When Cl bound to the Al vacancy in Ta2AlC (space group P63/mmc) is calculated with RPBE on rescaled r2SCAN geometries (remark: not checked against measurements), the log10 of the vacancies per host atom needed to trap half of the Cl (100 °C) is -34.1, the log10 of the vacancies per host atom needed to trap half of the Cl (400 °C) is -19.2 and the log10 of the vacancies per host atom needed to trap half of the Cl (800 °C) is -12.4. We ran PBEsol on rescaled r2SCAN geometries on Cl bound to the Nb vacancy in NbN (space group P-6m2) (remark: not checked against measurements; the small cell strains the interstitial, raising its energy) and found that its log10 of the vacancies per host atom needed to trap half of the Cl (100 °C) is -68.9, its log10 of the vacancies per host atom needed to trap half of the Cl (400 °C) is -38.4 and its log10 of the vacancies per host atom needed to trap half of the Cl (800 °C) is -24.3. When Cl bound to the N vacancy in Nb2N (space group P-31m) (the lowest of the inequivalent N sites) is calculated with PBEsol on rescaled r2SCAN geometries (remark: not checked against measurements; the lowest interstitial has a host atom off its site, which may take a high barrier to reach; in the undisturbed crystal it would dissolve less, bind to vacancies more strongly and perhaps move faster), the log10 of the vacancies per host atom needed to trap half of the Cl (100 °C) is -30.0, the log10 of the vacancies per host atom needed to trap half of the Cl (400 °C) is -16.6 and the log10 of the vacancies per host atom needed to trap half of the Cl (800 °C) is -10.3. We ran r²SCAN on Cl bound to the C vacancy in W2C (space group P-31m) (the lowest of the inequivalent C sites) (remark: not checked against measurements; includes the vacancy's move to another kind of site) and found that its log10 of the vacancies per host atom needed to trap half of the Cl (100 °C) is -14.1, its log10 of the vacancies per host atom needed to trap half of the Cl (400 °C) is -8.2 and its log10 of the vacancies per host atom needed to trap half of the Cl (800 °C) is -5.4.